First-principles data

CH₃N(CH₂)CH₃(ads) on Rh(111) by rev-vdW-DF2 → shortest C–Rh bond length between adsorbate and surface 2.08 angstrom, shortest N–Rh bond length between adsorbate and surface 2.16 angstrom, d_C–N of the adsorbed species 1.48 angstrom
CpH adsorbed on Si-terminated MnP-type RhSi(011) (axes b < a < c) by rev-vdW-DF2 → shortest C–Rh bond length between adsorbate and surface 2.41 angstrom, shortest C–Si bond length between adsorbate and surface 1.93 angstrom, r_max(C–C), adsorbate-internal bonds 1.56 angstrom
adsorbate cyclo[CCCHCHCH] on a RhAl(110) slab with Al and Rh both in the terminating layer by rev-vdW-DF2 → shortest C–Rh bond length between adsorbate and surface 2.12 angstrom, shortest C–Al bond length between adsorbate and surface 2.15 angstrom, r_max(C–C), adsorbate-internal bonds 1.52 angstrom, d_C–H of the adsorbed species 1.09 angstrom